DFT results

| Crystal | Space group | Theory | Unscreened plasma energy of free electrons [eV] | Lowest plasmon [eV] | Sunlight absorbed by an opaque piece [%] | Daylight through a 10 nm film [%] | Mean interband ε2 from 800 to 2500 nm |
|---|---|---|---|---|---|---|---|
| ScMgTi2N | P4/mmm | r2SCAN | 2.47 | 8.97 | 48 | 28 | 27 |